Simulation summary

the first transition state in the aqueous cleavage of the Si-Si bond of SiH(OSiH3)(SiH3)-SiH3 (a cluster model of silicon's native oxide) by HF (3 further explicit waters, etchant at 1 mol/L, associative path; at this point: Si-F forms and 2 H transfers) was studied in B3LYP-D4/C-PCM, where its distance between the central Si and the leaving Si equals 2.345 Å, its magnitude of the imaginary vibrational frequency equals 493 cm-1, its forming Si–F bond distance equals 2.022 Å and its angle θ between the incipient bond and the bond to the leaving group (LG) equals 84 deg.

the second transition state in the aqueous oxidation of the Si-Si bond of SiH3-SiH3 (a cluster model of silicon) by H2O2 with NH3 (3 further explicit waters, etchant at 1 mol/L, its parts already together, multistep oxidation; at this point: Si-O forms, Si-Si breaks and O-O breaks) was studied in B3LYP-D4/C-PCM, where its distance between the central Si and the leaving Si equals 2.450 Å and its magnitude of the imaginary vibrational frequency equals 522 cm-1.

Within B3LYP-D4/C-PCM, the intermediate in the aqueous cleavage of the Si-Si bond of SiH2(OH)-SiH2CH3 (a cluster model of carbon-doped silicon) by HF2⁻ (3 further explicit waters, etchant at 1 mol/L, associative path; at this point: adduct) is found to have a distance between the central Si and the leaving Si of 2.352 Å, a Si–F distance to the incoming group of 1.860 Å and a ∠(new bond, bond to LG) of 91 deg.

Within B3LYP-D4/C-PCM, the intermediate in the aqueous oxidation of the Si-Si bond of SiH2-SiH2 in the ring SiH2(SiH2)4 (a cluster model of amorphous silicon) by HO2⁻ (3 further explicit waters, etchant at 1 mol/L, multistep oxidation; at this point: adduct) is found to have a distance between the central Si and the leaving Si of 2.350 Å, a Si–O distance to the incoming group of 1.961 Å and a ∠(new bond, bond to LG) of 94 deg.

the second transition state in the aqueous cleavage of the Si-Si bond of SiH3-SiH3 (a cluster model of silicon) by water (helped by F⁻) (3 further explicit waters, etchant at 1 mol/L, direct path with no adduct; at this point: 3 H transfers) was studied in B3LYP-D4/C-PCM, where its distance between the central Si and the leaving Si equals 4.087 Å and its magnitude of the imaginary vibrational frequency equals 948 cm-1.

the second intermediate in the aqueous cleavage of the Si-Si bond of SiH2(SiH3)-SiH3 (a cluster model of silicon) by F⁻ (1 further explicit water, etchant at 1 mol/L, associative path; at this point: with the bond broken and a new group on the center) was studied in B3LYP-D4/C-PCM, where its distance between the central Si and the leaving Si equals 3.648 Å, its Si–F distance to the incoming group equals 1.665 Å and its ∠(new bond, bond to LG) equals 172 deg.

gaseous Si(SiMe3)F2 (name: difluoro(trimethylsilyl)silicon) was studied in ωB97X-D3(BJ), where its Si–Si distance equals 2.367 Å, its Si–F distance (center to ligand) equals 1.615 Å, its F-Si-F angle (at the central atom) equals 105 degrees and its F-Si-Si angle (at the central atom) equals 108 degrees.

the second transition state in the aqueous cleavage of the Si-Si bond of SiF3-SiH3 (a cluster model of silicon) by water (3 further explicit waters, in pure water, associative path; at this point: Si-Si breaks and 3 H transfers) was studied in B3LYP-D4/C-PCM, where its distance between the central Si and the leaving Si equals 3.256 Å and its magnitude of the imaginary vibrational frequency equals 163 cm-1.

Within B3LYP-D4/C-PCM, the first transition state in the aqueous cleavage of the Si-Si bond of SiH-Si across the dimer of a nine-atom cage cut from Si(100) and capped with H (a cluster model of silicon) by HF2⁻ (3 further explicit waters, etchant at 1 mol/L, associative path; at this point: Si-F forms) is found to have a distance between the central Si and the leaving Si of 2.362 Å, a magnitude of the imaginary vibrational frequency of 88 cm-1, a forming Si–F bond distance of 2.201 Å and an angle θ between the incipient bond and the bond to the leaving group (LG) of 79 deg.

the second transition state in the aqueous cleavage of the Si-Si bond of Si(OH)2F-SiH3 (a cluster model of silicon) by HF2⁻ (3 further explicit waters, etchant at 1 mol/L, associative path; at this point: Si-Si breaks) was studied in B3LYP-D4/C-PCM, where its distance between the central Si and the leaving Si equals 3.213 Å and its magnitude of the imaginary vibrational frequency equals 172 cm-1.

the first intermediate in the aqueous cleavage of the Si-Si bond of Si(SiH3)2(OH)-SiH3 (a cluster model of silicon) by HO2⁻ (keeping its O-O bond) (3 further explicit waters, etchant at 1 mol/L, associative path; at this point: adduct) was studied in B3LYP-D4/C-PCM, where its distance between the central Si and the leaving Si equals 2.498 Å.

Within B3LYP-D4/C-PCM, the first transition state in the aqueous cleavage of the Si-Si bond of SiH-Si at a corner of a ten-atom cage cut from silicon and capped with H, as on a (111) face (a cluster model of silicon) by water (3 further explicit waters, in pure water, associative path; at this point: Si-O forms and 2 H transfers) is found to have a distance between the central Si and the leaving Si of 2.348 Å, a magnitude of the imaginary vibrational frequency of 394 cm-1, a forming Si–O bond distance of 1.886 Å and an angle θ between the incipient bond and the bond to the leaving group (LG) of 92 deg.

the first transition state in the aqueous cleavage of the Si-Si bond of SiH(OH)-SiH2 in the ring SiH(OH)(SiH2)3 (a cluster model of amorphous silicon) by HF (3 further explicit waters, etchant at 1 mol/L, associative path; at this point: Si-F forms and H transfer) was studied in B3LYP-D4/C-PCM, where its distance between the central Si and the leaving Si equals 2.423 Å, its magnitude of the imaginary vibrational frequency equals 203 cm-1, its forming Si–F bond distance equals 2.223 Å and its angle θ between the incipient bond and the bond to the leaving group (LG) equals 172 deg.

the third transition state in the aqueous cleavage of the Si-Si bond of Si(SiH3)2(OH)-SiH3 (a cluster model of silicon) by HF2⁻ (2 further explicit waters, etchant at 1 mol/L, associative path; at this point: H transfer) was studied in B3LYP-D4/C-PCM, where its distance between the central Si and the leaving Si equals 4.039 Å and its magnitude of the imaginary vibrational frequency equals 746 cm-1.

the second intermediate in the aqueous cleavage of the Si-Si bond of SiH(GeH3)2-SiH3 (a cluster model of SiGe) by HF2⁻ (3 further explicit waters, etchant at 1 mol/L, associative path; at this point: with the bond broken and a new group on the center) was studied in B3LYP-D4/C-PCM, where its distance between the central Si and the leaving Si equals 3.540 Å, its Si–F distance to the incoming group equals 1.678 Å and its ∠(new bond, bond to LG) equals 158 deg.

the first transition state in the aqueous cleavage of the Si-Si bond of Si(SiH3)2(OH)-SiH3 (a cluster model of silicon) by HF2⁻ (1 further explicit water, etchant at 1 mol/L, associative path; at this point: Si-F forms) was studied in B3LYP-D4/C-PCM, where its distance between the central Si and the leaving Si equals 2.347 Å, its magnitude of the imaginary vibrational frequency equals 113 cm-1, its forming Si–F bond distance equals 2.121 Å and its angle θ between the incipient bond and the bond to the leaving group (LG) equals 88 deg.

the second intermediate in the aqueous cleavage of the Si-Si bond of Si(OH)3-SiH3 (a cluster model of silicon) by F⁻ (no further explicit waters, etchant at 1 mol/L, associative path; at this point: with the bond broken and a new group on the center) was studied in B3LYP-D4/C-PCM, where its distance between the central Si and the leaving Si equals 3.944 Å, its Si–F distance to the incoming group equals 1.614 Å and its ∠(new bond, bond to LG) equals 108 deg.

Within B3LYP-D4/C-PCM, the fourth transition state in the aqueous cleavage of the Si-Si bond of Si(SiH3)(OH)2-SiH3 (a cluster model of silicon) by water (helped by ethylenediamine) (3 further explicit waters, etchant at 1 mol/L, associative path; at this point: H transfer) is found to have a distance between the central Si and the leaving Si of 3.997 Å and a magnitude of the imaginary vibrational frequency of 1147 cm-1.

Within B3LYP-D4/C-PCM, the first transition state in the aqueous cleavage of the Si-Si bond of SiH2-SiH2 in the ring SiH2(SiH2)4 (a cluster model of amorphous silicon) by HF2⁻ (3 further explicit waters, etchant at 1 mol/L, associative path; at this point: Si-F forms and 2 H transfers) is found to have a distance between the central Si and the leaving Si of 2.425 Å, a magnitude of the imaginary vibrational frequency of 158 cm-1, a forming Si–F bond distance of 2.138 Å and an angle θ between the incipient bond and the bond to the leaving group (LG) of 178 deg.

the third transition state in the aqueous cleavage of the Si-Si bond of Si(OH)3-SiH2OH (a cluster model of silicon) by HF (3 further explicit waters, etchant at 1 mol/L, associative path; at this point: 2 H transfers) was studied in B3LYP-D4/C-PCM, where its distance between the central Si and the leaving Si equals 3.904 Å and its magnitude of the imaginary vibrational frequency equals 1013 cm-1.

Within B3LYP-D4/C-PCM, the transition state in the aqueous cleavage of the Si-Si bond of Si(OH)3-SiH3 (a cluster model of silicon) by water (no further explicit waters, etchant at 1 mol/L, direct path with no adduct; at this point: Si-O forms, Si-Si breaks and H transfer) is found to have a distance between the central Si and the leaving Si of 3.130 Å, a magnitude of the imaginary vibrational frequency of 283 cm-1, a forming Si–O bond distance of 1.773 Å and an angle θ between the incipient bond and the bond to the leaving group (LG) of 75 deg.

the first transition state in the aqueous oxidation of the Si-Si bond of Si(OH)3-SiH2BH3⁻ (a cluster model of boron-doped silicon) by H2O2 (3 further explicit waters, etchant at 1 mol/L, multistep oxidation; at this point: Si-O forms and 2 H transfers) was studied in B3LYP-D4/C-PCM, where its distance between the central Si and the leaving Si equals 2.362 Å, its magnitude of the imaginary vibrational frequency equals 588 cm-1, its forming Si–O bond distance equals 1.917 Å and its angle θ between the incipient bond and the bond to the leaving group (LG) equals 88 deg.

the intermediate in the aqueous cleavage of the Si-Si bond of SiF-Si at a corner of a ten-atom cage cut from silicon and capped with H, as on a (111) face (a cluster model of silicon) by water (3 further explicit waters, in pure water, associative path; at this point: adduct) was studied in B3LYP-D4/C-PCM, where its distance between the central Si and the leaving Si equals 2.361 Å, its Si–O distance to the incoming group equals 1.788 Å and its ∠(new bond, bond to LG) equals 119 deg.

the first transition state in the aqueous cleavage of the Si-Si bond of Si(OSiH3)(SiH3)(OH)-SiH3 (a cluster model of silicon with oxygen) by water (3 further explicit waters, in pure water, associative path; at this point: Si-O forms and 2 H transfers) was studied in B3LYP-D4/C-PCM, where its distance between the central Si and the leaving Si equals 2.359 Å, its magnitude of the imaginary vibrational frequency equals 636 cm-1, its forming Si–O bond distance equals 1.855 Å and its angle θ between the incipient bond and the bond to the leaving group (LG) equals 90 deg.

the second transition state in the aqueous cleavage of the Si-Si bond of Si(SiH3)2(OH)-SiH3 (a cluster model of silicon) by HF2⁻ (2 further explicit waters, etchant at 1 mol/L, associative path; at this point: Si-Si breaks) was studied in B3LYP-D4/C-PCM, where its distance between the central Si and the leaving Si equals 3.751 Å and its magnitude of the imaginary vibrational frequency equals 49 cm-1.

the second intermediate in the aqueous cleavage of the Si-Si bond of SiH2(OH)-SiF3 (a cluster model of silicon) by water (3 further explicit waters, in pure water, associative path; at this point: adduct) was studied in B3LYP-D4/C-PCM, where its distance between the central Si and the leaving Si equals 2.587 Å.

the second transition state in the aqueous cleavage of the Si-Si bond of Si(OH)-Si at a corner of a ten-atom cage cut from silicon and capped with H, as on a (111) face (a cluster model of silicon) by water (3 further explicit waters, in pure water, associative path; at this point: Si-Si breaks) was studied in B3LYP-D4/C-PCM (remark: the vibrations don't confirm a saddle), where its distance between the central Si and the leaving Si equals 3.842 Å and its magnitude of the imaginary vibrational frequency equals 17 cm-1.

the intermediate in the aqueous oxidation of the Si-Si bond of SiH2(OH)-Si(SiH3)(GeH3)2 (a cluster model of SiGe) by peracetic acid (3 further explicit waters, etchant at 1 mol/L, multistep oxidation; at this point: adduct) was studied in B3LYP-D4/C-PCM, where its distance between the central Si and the leaving Si equals 2.383 Å.

the first intermediate in the aqueous cleavage of the Si-Si bond of Si(SiH3)F2-SiH3 (a cluster model of silicon) by water (helped by ethylenediamine) (3 further explicit waters, etchant at 1 mol/L, associative path; at this point: adduct) was studied in B3LYP-D4/C-PCM, where its distance between the central Si and the leaving Si equals 2.362 Å, its Si–O distance to the incoming group equals 1.675 Å and its ∠(new bond, bond to LG) equals 120 deg.

the second intermediate in the aqueous cleavage of the Si-Si bond of SiH(OSiH3)(SiH3)-SiH3 (a cluster model of silicon's native oxide) by water (3 further explicit waters, in pure water, associative path; at this point: adduct) was studied in B3LYP-D4/C-PCM, where its distance between the central Si and the leaving Si equals 2.359 Å.

Within B3LYP-D4/C-PCM, the first transition state in the aqueous cleavage of the Si-Si bond of SiH(SiH3)F-SiH3 (a cluster model of silicon) by water (3 further explicit waters, in pure water, associative path; at this point: Si-O forms and 2 H transfers) is found to have a distance between the central Si and the leaving Si of 2.359 Å, a magnitude of the imaginary vibrational frequency of 483 cm-1, a forming Si–O bond distance of 1.822 Å and an angle θ between the incipient bond and the bond to the leaving group (LG) of 96 deg.

Within B3LYP-D4/C-PCM, the second transition state in the aqueous cleavage of the Si-Si bond of Si(OH)F-Si on an edge of a ten-atom cage cut from silicon and capped with H, as on a (100) face (a cluster model of silicon) by HF (3 further explicit waters, etchant at 1 mol/L, associative path; at this point: Si-Si breaks) is found to have a distance between the central Si and the leaving Si of 3.397 Å and a magnitude of the imaginary vibrational frequency of 76 cm-1.